With r2SCAN+rVV10, we obtain for the band of the antisymmetric deformation of CH3 bonded to N (12 modes per cell) at the reacting site after the step O-SiMe3* + Sn(NMe2)4 → O-Sn(NMe2)3* + SiMe3(NMe2) (earlier: SiMe3(NMe2) binds at O-H and loses NMe2 as HNMe2) on α-cristobalite SiO2(101) with 4.9 single silanols per nm² (1.6 nm² cell) (remark: such values missed their lab check in r2SCAN+rVV10; the product may have lower forms) an intensity-weighted centroid of the harmonic frequencies of 1483 cm-1 and a harmonic vibrational frequency upon H-to-D isotopic substitution of 1066 cm-1.